Simulation summary

Calculations on BN [F-43m] with LDA yield a density of 3.59 g/cm³ and an energy above competing phases of -1364 meV/atom. When it is measured, the density is 3.49 g/cm³ (cubic, polycrystal, compact pressed at 2440 C, no residual graphitic BN, water immersion).
With r2SCAN+rVV10, we obtain for Pb4SrSe5 [I4/mmm, #139] a bulk modulus of 53 GPa.
With G₀W₀@HSE06 with spin-orbit coupling, we obtain for LaSeS [P21/c] (start: HSE06) a theoretical band gap of 0.66 eV.
With r²SCAN, we obtain for Zr5Sc4 [P6/mmm, #191] a density of 5.00 g/cm³, an energy above competing phases of 23 meV/atom, a cohesive energy of 4.94 eV/atom and a states at Fermi level of 0.76 per eV per atom.
Calculations on the (10-13) Sn2Mg6Ca3Si3 surface [P63/m, #176] with r²SCAN yield a surface energy of 0.87 J/m².
Calculations on TaBO4 [I41/amd] with HSE06 yield a theoretical band gap of 5.25 eV.
With r²SCAN, we obtain for Ga4MnZnS8 [P-4, #81] a theoretical band gap of 2.54 eV.
With vdW-DF-cx, we obtain for beta-GaSe [P63/mmc, #194] a formation energy of -0.55 eV per atom. Experiment gives GaSe (phase not stated) a formation enthalpy of -146.4 kJ/mol (298 K).
Calculations on the (103) surface of Bi2O2Te [I4/mmm] with r2SCAN+rVV10 yield a surface energy of 0.62 J/m².
With HSE06, we obtain for GaKTe2 [C2/c, #15] a theoretical least direct gap of 2.11 eV.
Calculations on Al4Cu [I4/mmm, #139] with r²SCAN yield a net magnetic moment of 0.00 μB per atom.
With r2SCAN+rVV10, we obtain for the (31-1) Sn2Cs2Te5 surface [C2/c, #15] a surface energy of 0.22 J/m².
Calculations on SnGeSe4 [I-4, #82] with r2SCAN+rVV10 yield a volume of 28.8 Å³ per atom.
With r²SCAN, we obtain for Zr2Hf2CN3 [R-3m, #166] a theoretical band gap of 0.00 eV.
With r2SCAN+U, we obtain for SrCoTi2O6 [Pmn21] a shear modulus of 98 GPa and a Young's modulus of 245 GPa.
Calculations on RhCoSi4 [I41/amd, #141] with phonons alone in r2SCAN, at 300 K yield a mean free path of electrons at 300 K in r2SCAN of 6.6 nm.
Calculations on ZnMgGe2P4 [I-4, #82] with r2SCAN+rVV10 yield a volume of 20.8 Å³ per atom.
Calculations on SmBiAl2Mo2O12 [P-3] with r2SCAN+U yield a volume of 12.1 Å³ per atom.
Calculations on rhombohedral AlBiO3 [R3c, #161] with r2SCAN, of the electrons alone, at long wavelengths yield a birefringence of 0.061 and a refractive index of 2.338.
With r²SCAN, we obtain for SnCu6Sb [P-6m2, #187] a bulk modulus of 116 GPa.
With r2SCAN+rVV10, we obtain for Mg2NaKH2F4 [Cmmm, #65] a net magnetic moment of 0.00 μB per atom.
With Meep, on r2SCAN with the gap of HSE06, we obtain for NaAgSiS3 [Cc] (gap: HSE06, wavelength: 193, period: 100, width: 30, height: 150) a wire-grid extinction ratio at 193 nm of 40.9 dB and a wire-grid transmittance at 193 nm of 27 %.
Calculations on the (101) surface of LaAg8Al4 [I4/mmm] with r²SCAN yield a surface energy of 1.10 J/m².
Calculations on SnAl2MgAs4 [I-4, #82] with r2SCAN+rVV10 yield a formation energy of -0.49 eV per atom.
Calculations on Bi3Ca2Ba [P4/mmm, #123] with rev-vdW-DF2 yield a formation energy of -0.81 eV per atom.
Calculations on K2Se5 [C2/m, #12] with r2SCAN+rVV10 yield a bulk modulus of 24 GPa.
Calculations on Be5Sb2SiTe4 [P-4m2] with r2SCAN+rVV10 yield a bulk modulus of 62 GPa.
Calculations on Zr3B2N2 [P-6m2] with r²SCAN yield a bulk modulus of 252 GPa.
Calculations on LaBO3 [Cmcm] with r2SCAN, from the elastic constants yield a longitudinal sound speed of a polycrystal of 6.05 km/s, a shear sound speed of a polycrystal of 3.15 km/s and a Debye temperature from the elastic constants of 435 K.
With HSE06, we obtain for MgGeAs2 [I-42d] (temperature: 300) a lattice thermal conductivity along c at 300 K by the Boltzmann equation in HSE06 of 17.15 W/(m K).
With r2SCAN+rVV10, we obtain for PbLiAt3 [P3m1, #156] a theoretical band gap of 1.78 eV.
Calculations on Ni11Ge2O16 [P-1, #2] with r2SCAN+U yield a formation energy of -1.35 eV per atom.